{"formula": "tetragonal LuFe2Si2", "sg": "No. 139", "xc": "DFT-r2SCAN", "maximum atomic magnetic moment μ_max [Bohr magnetons]": 2.55, "Js [T]": 0.77, "unsigned degree of spin polarisation at EF [%]": 4, "energy change from FM to the most stable non-FM ordering [meV per magnetic atom]": 44}
{"formula": "CaMn2As2", "sg": "P-3m1", "xc": "DFT-r2SCAN", "crystallographic density Dx [g/cm^3]": 4.62, "energy above the convex hull of competing phases [meV/atom]": -117, "E_coh [eV atom⁻¹]": 3.77}
{"formula": "hexagonal LuCuGe", "sg": "No. 187", "xc": "r²SCAN, from the Fermi surface", "⟨ħω_p⟩ [eV]": 5.48}
{"formula": "A15 Nb3Si", "sg": "Pm-3n", "xc": "DFT-r2SCAN", "modulus of rigidity [GPa]": 79, "elastic modulus (E) [GPa]": 208}
{"formula": "triclinic Cu2ZnGeTeS3", "sg": "No. 1", "case": "temperature: 900, bands: hse06, carriers: electrons, doping: 19", "xc": "perturbation theory (r²SCAN)", "optical dielectric constant (AMSET input)": 9.7}
{"formula": "HfSiSe", "sg": "P4/nmm", "xc": "isotropic Eliashberg theory in PBEsol", "remark": "relaxed again to a c axis 11% shorter than its try's", "superconducting Tc within the isotropic approximation to Eliashberg theory [K]": 0.0}
{"formula": "monoclinic YAgW2O8", "sg": "No. 12", "xc": "DFT-HSE06", "mean atomic volume [A^3/atom]": 13}
{"formula": "wurtzite GaN", "case": "carriers: electrons", "xc": "full matrix elements in PBEsol, on HSE06's bands", "electron mobility μe (full matrix elements) [cm2/V·s]": 1800}
{"formula": "tetragonal ScTaGe", "sg": "No. 129", "xc": "DFT-r2SCAN", "modulus of rigidity [GPa]": 54, "elastic modulus (E) [GPa]": 142}
{"formula": "Y4Ir7Ge6", "sg": "Im-3m", "xc": "DFT-r2SCAN", "ratio of the two largest principal plasma energies (smaller/larger)": 1, "solar absorptance of a flat surface [%]": 54, "visible light transmittance of a film 10 nm thick [%]": 18, "−ε′/ε″ (633 nm)": 0.00, "spectral reflectance at 633 nm [%]": 48, "polarization-dependent reflectance difference (633 nm) [points]": 0}
{"formula": "cubic MgIn5O8", "sg": "No. 216", "xc": "DFT-r2SCAN", "bulk modulus [GPa]": 145}
{"formula": "wurtz-stannite Cu2ZnSiS4", "xc": "r²SCANh", "net magnetization [μB/atom]": 0.0}
{"formula": "α-ThSi2-type LaGe2", "observed": "density = 7.059 g/cm³ (α-ThSi2 type, pycnometric)", "xc": "DFT-r2SCAN", "crystallographic density Dx [g/cm^3]": 6.52, "energy above the convex hull of competing phases [meV/atom]": 16, "E_coh [eV atom⁻¹]": 4.64, "density of states at the Fermi energy [per eV per atom]": 0.39}
{"formula": "tetragonal Sr2NiIrO6", "sg": "No. 87", "xc": "DFT-r2SCAN", "net magnetization [μB/atom]": 0.0}
{"formula": "orthorhombic Y3AlSe6", "sg": "No. 36", "xc": "DFT-r2SCAN", "BTE-calculated LTC along the a axis at 300 K using r2SCAN [W/(m·K)]": 2.34, "phonon thermal conductivity along b at 300 K from r²SCAN Boltzmann transport calculations [W/(m·K)]": 1.65, "r2SCAN BTE lattice thermal conductivity along c at 300 K [W/(m·K)]": 2.45, "MFP below which phonons contribute 50% of κ_lat at 300 K (r²SCAN, BTE) [nm]": 35.4, "mean κ_lat at 300 K with no phonon–isotope scattering (r2SCAN phonon BTE) [W/(m·K)]": 2.17, "r2SCAN BTE 4ph share of heat-carrying phonon scattering at T = 300 K [%]": 5.0}
{"formula": "trigonal InV2Cl6", "sg": "No. 162", "xc": "DFT-HSE06", "calculated lowest direct bandgap [eV]": 0.88}
{"formula": "rhombohedral Li4CaP2", "sg": "No. 166", "xc": "GW (G0W0@r²SCAN)", "calculated band gap Eg [eV]": 2.3}
{"formula": "monoclinic La5S7", "sg": "No. 12", "xc": "DFT-r2SCAN", "modulus of rigidity [GPa]": 30, "elastic modulus (E) [GPa]": 79}
{"formula": "(11-2)-oriented monoclinic InAs2Se6 surface", "sg": "No. 15", "xc": "r²SCAN+rVV10", "surface formation energy [J m-2]": 0.2}
{"formula": "tetragonal Ga2SnTe", "sg": "No. 122", "xc": "r²SCAN+rVV10", "mean atomic volume [A^3/atom]": 29}
{"formula": "Li12ZnNb14O42", "sg": "P1", "xc": "DFT-r2SCAN", "r2SCAN electronic dielectric constant": 4.95}
{"formula": "monoclinic BaSn3S4", "sg": "No. 6", "xc": "strained cells' stresses (r²SCAN+rVV10)", "longitudinal (P-wave) modulus fed into AMSET [GPa]": 70}
{"formula": "tetragonal La4Zn3Bi8", "sg": "No. 121", "xc": "r²SCAN, for the best-conducting or the mean polarisation", "remark": "above a zero of ε1 at 1.37 eV that is too damped to count", "lowest plasmon energy (best-conducting or mean polarization) [eV]": 12.18}
{"formula": "tetragonal Li2VF6", "sg": "No. 136", "xc": "r²SCAN+U", "modulus of rigidity [GPa]": 34, "elastic modulus (E) [GPa]": 85}